## AlAu3Sr3 (space group #12)
DFT-r2SCAN results
average net Bader charge per Sr atom: 1.35 e
average net Bader charge per Au atom: -1.73 e
average net Bader charge per Al atom: 1.16 e

## Ni4TiS4 (space group I-42m)
DFT-r2SCAN results
average net Bader charge per Ni atom: 0.44 e
average net Bader charge per Ti atom: 1.54 e
average net Bader charge per S atom: -0.82 e

## Pa6BCl15 (space group #229)
r2SCAN+rVV10 results
closest Pa–B contact distance: 2.58 Å
closest Pa–Cl contact distance: 2.72 Å

## Cs3Tl3SrBr8 (space group R-3m)
r2SCAN+rVV10 shifted to the HSE06 gap results
real part of the refractive index at 589 nm with the electric field perpendicular to c: 1.84
refractive index at 589 nm for light polarized along c: 1.83

## Mo3SeCl7 (space group Cm)
DFT-HSE06 results
calculated band gap: 2.2 eV

## Fe2Pd7Cu2 (space group C2/m)
DFT-r2SCAN results
E_form: -0.1 eV/atom

## LaRhH4 (space group Immm)
DFT-r2SCAN results
closest Rh–H contact distance: 1.66 Å
closest La–H contact distance: 2.59 Å

## SnMg2Y (space group #123)
DFT-r2SCAN results
C11: 108 GPa
C12: 49.4 GPa
C13: 23.8 GPa
C33: 98.7 GPa
C44: 48.4 GPa
C66: 57.1 GPa

## Sn4In3MgSr2 (space group #115)
DFT-r2SCAN results
bulk modulus: 42 GPa

## AlGaZr (space group #62)
DFT-r2SCAN results
plasma energy ħω_p: 2.39 eV
r.m.s. Fermi speed: 4.75 ×10⁵ m/s
ρ_0λ product: 44.8 ×10⁻¹⁶ Ω m²
minimum plasma frequency: 2.30 eV
ħω_p (max): 2.54 eV
ρλ product along the best axis: 39.3 ×10⁻¹⁶ Ω m²

## Al8Fe4Eu (space group #139), 151Eu Mössbauer resonance
DFT-r2SCAN results
Eu isomer shift relative to EuF3: -5.2 mm/s
quadrupolar coupling constant at the Eu nucleus: 13.37 mm/s
EFG tensor eigenvalue V_zz for Eu: 10.6 ×10²¹ V/m²
asymmetry parameter η of the Eu EFG tensor: 0.00

## In4IrLa (space group #63)
DFT-r2SCAN results
La 5d projected DOS at the Fermi level (states/eV per La atom): 0.41
La 4f projected DOS at the Fermi level (states/eV per La atom): 0.094
Ir 5d projected DOS at the Fermi level (states/eV per Ir atom): 0.35
In 5s projected DOS at the Fermi level (states/eV per In atom): 0.043
In 5p projected DOS at the Fermi level (states/eV per In atom): 0.22